First-principles data

Compound & Space group & Case & Method & Remark & Result \\
\hline
monoclinic Al$_{3}$GaGe$_{2}$O$_{10}$ & No. 8 & - & DFT-PBEsol & - & electron effective mass 0.37 m_e \\
tetragonal VRu$_{2}$Si & No. 131 & - & LDA (VWN) & - & magnetic moment 0.00 μB/atom \\
orthorhombic Pd$_{3}$Ag$_{2}$Sn & No. 65 & (010) surface plane, d$_{slab}$ = 12.3 Å & DFT-PBEsol & - & surface energy 1.39 J/m2 \\
ZrNb2Pt & Ama2 & - & DFT-r2SCAN & doubtful & energy of mixing from Nb3Pt and Zr3Pt in the Pm-3n structure -12.94 meV/atom \\